DFT results

- CaLa2YRu (P4/mmm): r2SCAN meta-GGA perceptual lightness L* 76, redness (a*) 2, b* coordinate in CIELAB colour space -1, chroma (C*$_{ab}$) 2
- HfZr5Zn6 (Cmmm): r2SCAN meta-GGA perceptual lightness L* 80, redness (a*) -2, b* coordinate in CIELAB colour space 4, chroma (C*$_{ab}$) 4
- AlGePd$_{4}$ (#26): r2SCAN meta-GGA perceptual lightness L* 81, redness (a*) 0.00, b* coordinate in CIELAB colour space 7, chroma (C*$_{ab}$) 7
- Al$_{3}$BaPd (#63): r2SCAN meta-GGA perceptual lightness L* 78, redness (a*) 0.00, b* coordinate in CIELAB colour space 11, chroma (C*$_{ab}$) 11
- CrIrO$_{4}$ (#65): r2SCAN+U perceptual lightness L* 51, redness (a*) 12, b* coordinate in CIELAB colour space 0.00, chroma (C*$_{ab}$) 12
- GdP (#225): r2SCAN meta-GGA perceptual lightness L* 66, redness (a*) 2, b* coordinate in CIELAB colour space 0.00, chroma (C*$_{ab}$) 2
- B$_{2}$CrZr (#38): r2SCAN meta-GGA perceptual lightness L* 79, redness (a*) -1, b* coordinate in CIELAB colour space 7, chroma (C*$_{ab}$) 7
- Cu$_{15}$Ga (#123): r2SCAN meta-GGA perceptual lightness L* 86, redness (a*) 2, b* coordinate in CIELAB colour space 10, chroma (C*$_{ab}$) 10
- Ba$_{2}$CaSb$_{4}$Sn$_{2}$ (#12): r2SCAN+rVV10 perceptual lightness L* 72, redness (a*) -3, b* coordinate in CIELAB colour space -6, chroma (C*$_{ab}$) 7
- NiRhSn$_{2}$ (#164): r2SCAN meta-GGA perceptual lightness L* 78, redness (a*) 4, b* coordinate in CIELAB colour space 4, chroma (C*$_{ab}$) 6
- GeHfZn (#139): r2SCAN meta-GGA perceptual lightness L* 74, redness (a*) -5, b* coordinate in CIELAB colour space -2, chroma (C*$_{ab}$) 5
- BIrRh (#11): r2SCAN meta-GGA perceptual lightness L* 82, redness (a*) -1, b* coordinate in CIELAB colour space 8, chroma (C*$_{ab}$) 8
- CuMnPd$_{6}$ (#225): r2SCAN meta-GGA perceptual lightness L* 83, redness (a*) 0.00, b* coordinate in CIELAB colour space 0.00, chroma (C*$_{ab}$) 0.00
- AgAl$_{2}$AuLa (#119): r2SCAN meta-GGA perceptual lightness L* 77, redness (a*) 1, b* coordinate in CIELAB colour space 2, chroma (C*$_{ab}$) 2
- AuCu$_{5}$ (#65): r2SCAN meta-GGA perceptual lightness L* 85, redness (a*) 0.00, b* coordinate in CIELAB colour space 9, chroma (C*$_{ab}$) 9
- Ca$_{2}$CdIrN (#123): r2SCAN meta-GGA perceptual lightness L* 77, redness (a*) 0.00, b* coordinate in CIELAB colour space 0.00, chroma (C*$_{ab}$) 0.00